* TaZr2S5Se (P3m1): BEEF-vdW formation enthalpy -1.24 eV/atom
* Be4Hg2S3Se3 (#156): r²SCAN atomic volume 19.3 Å³ per atom
* Al2GaP2As (#119): B1WC calculated E_g 2.25 eV
* InCuAgSc (#216), +1% biaxial strain parallel to (001): HSE06 frequency of the lowest Γ-point optical mode (negative values denote imaginary frequencies) 102.4 cm-1
* TiWC2 (#157): PET-OMat-S (machine-learned potential) Hill shear modulus 102.9 GPa, Hill Young's modulus E_H 269.5 GPa, C11 337.2 GPa, C12 199.3 GPa, C13 129.1 GPa, C33 549.5 GPa
* MoKCs2Br3F3 (#42): r2SCAN+D3(BJ)-ATM formation enthalpy -2.30 eV/atom
* zirconium monogermanide (ZrGe) (#63), +1.5% biaxial strain parallel to (001): r²SCAN DOS near E_F (about ±0.2 eV) 0.337 states/eV per atom, avg. Fermi velocity v_F 4.406 10⁵ m/s, E_strained − E_unstrained 5.970 meV/atom, mean in-plane stress (negative in compression) 3.341 GPa
* AlAgSiSe4 (#82): r²SCAN formation enthalpy -0.64 eV/atom